Ca2RuRhSi2 (space group P-4m2, No. 115) by r2SCAN → resistivity–mean free path product along the worst axis 31.6 ×10⁻¹⁶ Ω m²
MgAg2Zn2 (space group C2/m, No. 12) by r2SCAN → resistivity–mean free path product along the worst axis 12.8 ×10⁻¹⁶ Ω m²
Ni2CuZn6 (space group P-3m1, No. 164) by r2SCAN → resistivity–mean free path product along the worst axis 8.24 ×10⁻¹⁶ Ω m²
Rh (space group Cmcm, No. 63) by r2SCAN → resistivity–mean free path product along the worst axis 8.56 ×10⁻¹⁶ Ω m²
Hf3NiCu2Al3 (space group P-62m, No. 189) by r2SCAN → resistivity–mean free path product along the worst axis 49.2 ×10⁻¹⁶ Ω m²
La2PdPt3Ga2 (space group P3m1) by r2SCAN → resistivity–mean free path product along the worst axis 22.7 ×10⁻¹⁶ Ω m²
Sc3Pd4Al2 (space group P-3m1) by r2SCAN → resistivity–mean free path product along the worst axis 27.4 ×10⁻¹⁶ Ω m²
HfZr5 (space group Cmmm, No. 65) by r2SCAN → resistivity–mean free path product along the worst axis 8.89 ×10⁻¹⁶ Ω m²
YPd5As (space group P4/mmm, No. 123) by r2SCAN → resistivity–mean free path product along the worst axis 27.7 ×10⁻¹⁶ Ω m²
LaY2Mg3RhIr2 (space group Amm2) by r2SCAN → resistivity–mean free path product along the worst axis 24.0 ×10⁻¹⁶ Ω m²
TaRuAs (space group Pnma, No. 62) by r2SCAN → resistivity–mean free path product along the worst axis 64.6 ×10⁻¹⁶ Ω m²
CePdCuGe2 (space group I-4m2) by r2SCAN → resistivity–mean free path product along the worst axis 20.2 ×10⁻¹⁶ Ω m²